DFT results

bare, unpassivated amorphous Al$_2$O$_3$, surface O atom (bonded to 2 Al, and to Al of the adsorbate; 0.1 Å above the adsorbate-free surface's top heavy atom; one of 2 alike) beside reacted AlMe2Cl (split into C2H6Al (on Al and O) and Cl (on Al)), at a coverage of 0.90/nm² / r2SCAN+rVV10 (remark: one small patch, and a learned potential made the glass; other products may be lower) / shortest O–Al bond: 1.78 angstrom / maximum bond distance r$_{max}$(O–Al): 1.88 angstrom / interatomic distance of the O-Al bond (substrate to adsorbate): 1.83 angstrom